When a neutral vacancy on the indium sublattice (next to 4 Sb) in trigonal Al<sub>3</sub>In<sub>3</sub>P<sub>2</sub>Sb<sub>4</sub> (space group P3m1, trigonal) (36-atom host supercell) is calculated with LDA (remark: doubtful), the total magnetic moment per cell is 0.003 μ_B and the largest on-site spin moment is 0.000 μ_B.
When monoclinic SnMg<sub>2</sub>SiN<sub>4</sub> (space group Pm, monoclinic) is calculated with HSE (remark: doubtful: it includes the strain energy of another functional's geometry), the enthalpy of mixing ΔH<sub>mix</sub> from the R3m end members MgSnN<sub>2</sub> and MgSiN<sub>2</sub> is 21.90 meV atom⁻¹.
We ran r²SCAN on Fe substituting for Zn (site 3 of 5) in MgZn5O6 (space group Cm) (10% Fe) (remark: doubtful: the moment doesn't fit the electron count, so bands are partly filled on this k-mesh) and found that its total magnetic moment per cell is 4.272 μ_B and its largest on-site spin moment is 3.364 μ_B.
When tetragonal manganese niobium oxide MnNbO<sub>4</sub> (100) (space group I-4m2, tetragonal) (3.9 Å thick film) is calculated with GGA-PBE, the average distance from each atom to its closest neighbor is 1.863 Å, the slab thickness between the outermost nuclei is 3.038 Å and the minimum interatomic distance is 1.770 Å.
In the lab, bulk MgSiO3 (enstatite, Pbca) shows a band gap of 8.8 eV (300 K, normal-incidence specular reflectance). We ran HSE06@PBE on the (001) surface plane of high-temperature clinoenstatite (magnesium metasilicate) (4.9 Å thick film) and found that its calculated bandgap is 5.10 eV.
We ran r²SCAN on the (0001) surface of Li3Ga2 (space group R-3m) (9.2 Å film) (remark: doubtful: it includes the strain energy of another functional's geometry) and found that its E<sub>surf</sub> is 1.99 J/m^2.
We ran GGA-PBE on cubic barium europium oxide BaEu<sub>3</sub>O<sub>4</sub> (space group Pm-3m, cubic) (remark: doubtful) and found that its enthalpy of mixing ΔH<sub>mix</sub> from the Fm-3m end members EuO and BaO is 78.44 meV atom⁻¹.
When a slab cut parallel to the (110) plane of Mo (molybdenum) (thickness t ≈ 9 Å) is calculated with r²SCAN, the DOS near E<sub>F</sub> (about ±0.2 eV) is 0.878 states/eV per atom.
When L12 TiZn3 (space group Pm-3m) is calculated with RPBE (remark: doubtful: the average over energy may be far from the value at the Fermi level itself, and can even change the other way), the DOS near E<sub>F</sub> (about ±0.4 eV) is 0.695 states/eV per atom.
When inverse perovskite InSc<sub>3</sub>N is calculated with r²SCAN, the DOS near E<sub>F</sub> (about ±0.4 eV) is 0.442 states/eV per atom.
When a neutral lutetium interstitial in monoclinic lanthanum lutetium oxide La<sub>3</sub>LuO<sub>6</sub> (space group Cm, monoclinic) (30-atom host supercell) is calculated with LDA, the maximum host-atom displacement is 0.403 Å.
We ran r²SCAN on orthorhombic zirconium titanium silicide ZrTiSi<sub>2</sub> (010) (space group Pmn2<sub>1</sub>, orthorhombic) (13.5 Å thick film) and found that its E<sub>vac</sub> − E<sub>F</sub> is 2.52 eV.